Calculated properties

Zr5C4 (R-3m), beryllium dissolved at low concentration
functional: r2SCAN
heat of solution of Be: 0.94 eV
heat of solution of Be at saturation: 1.21 eV
change of volume by one atom of Be: 5.7 Å³